With r2SCAN+rVV10, we obtain for a substrate-free HfO$_{2}$ film with a thickness of 6 cation layers, cut parallel to the (100) plane of the polar Pca21 crystal (bulk P along [001], 1 surface oxygen per face per 25 Å² cell replaced, each by 2 chlorine atoms) (remark: not checked against measurements; the k-mesh can miss a band edge) an ionisation energy (mean of both faces) of 8.32 eV, an electron affinity (mean of both faces) of 4.07 eV and a calculated band gap (counting any surface states) of 4.2 eV.